Simulation summary

Compound, Symmetry, Case, Theory, Remark, Result
Al₃GaP₂Sb₂, Cm, -, r2SCAN, doubtful, directional harmonic mean hole mass ⟨1/mh*⟩⁻¹ 0.232 m_0
MnP-type PdSi, -, "Ge_{Pd} defect, 1 out of 16", HSE06, -, substitution energy 3.58 eV
Tl₂HSI, P4mm, "As_{S} defect, 1 out of 6", HSE06, -, computed max. energy gap near EF 1.030 eV; computed energy gap between occupied and unoccupied states 0.000 eV; net spin magnetization integrated over the cell 1 μB; max. atomic spin moment ms 0.286 μB
Ga3NPAs, P3m1, "neutral P vacancy (site 1 of 2), 48-atom cell", MS-B86bl, doubtful, net spin magnetization integrated over the cell 0.997 μB
MgZrPd₂ intermetallic, P4/mmm, "Pd_{Mg}× defect, 32-site supercell, all Δμ = 0 relative to the elemental phases", r2SCAN-L, doubtful: it includes the strain energy of another functional's geometry, ΔEf 0.22 eV
ZrNi₂Cu intermetallic, I4/mmm, "Zr_{Ni}× defect, supercell size: 32 atoms", SOGGA, -, density of states within about 0.4 eV of the Fermi energy 0.564 states/eV per atom
hilgardite-1A (Ca₂H₂B₅O₁₀Cl), P1, "V_{O}× defect (site 2 of 10), 40-site supercell, all Δμ = 0 relative to the elemental phases", r2SCAN, -, ΔEf 6.35 eV
Ir₈Pt intermetallic, I4/mmm, "(100)-oriented surface, thickness t = 4.1 Å", PBEsol, -, surface formation energy 3.33 J/m²